First-principles data

| formula | symmetry | method | result |
|---|---|---|---|
| SrCrNiAs2 | I-4m2, #119 | r²SCAN | electric field gradient V_zz at Sr -1.79 ×10²¹ V/m²; asymmetry parameter of the electric field gradient at Sr 0.00; absolute value of the nuclear quadrupole coupling constant of strontium 13.2 MHz; highest-frequency Sr NQR line 2.20 MHz; electric field gradient V_zz at Cr 0.39 ×10²¹ V/m²; asymmetry parameter of the electric field gradient at Cr 0.00 |
| ZnBeTe2 | P-4m2 | r²SCAN+rVV10 | incompressibility 56 GPa |
| NaTmGe2O6 | C2/c, #15 | r²SCAN | m_e* (DOS) 0.43 mₑ; effective density of states for electrons at T = 300 K 7e+18 cm⁻³; E_CB2 − E_CB1 1.85 eV; m_h* 6.3 mₑ; m_dh* 7.5 mₑ; effective density of states in the valence band at 300 K 5.2e+20 cm⁻³ |
| PuGa | Immm, #71 | r²SCAN | number of 6d electrons per plutonium atom in filled states 2.3; occupied Pu 6d band centre relative to E_F -2.42 eV; number of 5f electrons per plutonium atom in filled states 5.4; occupied Pu 5f band centre relative to E_F -1.08 eV; number of 4s electrons per gallium atom in filled states 0.9; occupied Ga 4s band centre relative to E_F -6.22 eV |
| CuTaVS4 | Imma, #74 | r²SCAN | largest magnetic moment from the spin density integrated over an atomic sphere 1.92 μB; energy of the lowest competing magnetic order relative to the lowest altermagnetic order -44 meV per magnetic atom |
| Sc3ZnGa2 | P-3m1, #164 | r²SCAN | number of 3d electrons per scandium atom in filled states 2.0; occupied Sc 3d band centre relative to E_F -1.80 eV; number of 3d electrons per zinc atom in filled states 9.9; occupied Zn 3d band centre relative to E_F -7.45 eV; number of 4s electrons per gallium atom in filled states 1.3; occupied Ga 4s band centre relative to E_F -6.69 eV |
| HfTi4Se10 | P-3m1, #164 | r²SCAN+rVV10 | electric field gradient V_zz at Hf -9.15 ×10²¹ V/m²; asymmetry parameter of the electric field gradient at Hf 0.00; absolute value of the nuclear quadrupole coupling constant of hafnium 746 MHz; highest-frequency Hf NQR line 160 MHz |
| GeVF5 | C2/c, #15 | r²SCAN+U | mean V spin magnetic moment including the spin polarization it induces 2 μB |